Simulation summary

pristine W(110), reaction HfCl4 → HfCl3* + Cl* at a full inhibitor layer of ethanethiol (bound by EtSH → C2H5S* + ½ H2; 6.1 per nm²), 1.48 nm² cell, gas at 10 Pa
functional: transition-state theory on optB88-vdW//r²SCAN+rVV10
remark: not checked against measurements; a product has no bond to the surface, and might desorb; an unconfirmed saddle; other bonds change too; the inhibitors move aside, over an unknown barrier; with estimated vibrations
log10 of the reverse rate constant in s⁻¹ at 250 °C: 9.5